First-principles data

Q: What does HSE give for amorphous Sb–Te (25 at.% Sb and 75 at.% Te) (remark: a learned potential made the glass)?
A: The calculated band gap (tail states excluded) is 1.089 eV.